Computed values

r²SCAN gives RbNdTi2O6 (P4/mmm) (remark: 4f levels left out) a calculated bandgap of 2.77 eV.